First-principles data

- (101)-oriented alpha-cristobalite SiO$_2$ with 4.9 surface NH$_2$ sites per nm², band of the symmetric N-H stretch of weakly hydrogen-bonded NH2 bonded to Si (the higher in wavenumber of 2 such; 2 modes per cell) at the reacting site before the step N-H* + Hf(NEtMe)4 → N-Hf(NEtMe)3* + HNEtMe, 1.6 nm² supercell: PBEsol (remark: not checked against measurements; one of several forms of this termination) infrared band strength per cell for out-of-plane polarisation 0.1 km/mol
- OH–Si(111) with one OH on every atop site, band of the O-H stretch of OH bonded to Si (9 modes per cell), 1.2 nm² supercell: rev-vdW-DF2 (remark: not checked against measurements; an idealized termination) infrared band strength per cell for out-of-plane polarisation 120 km/mol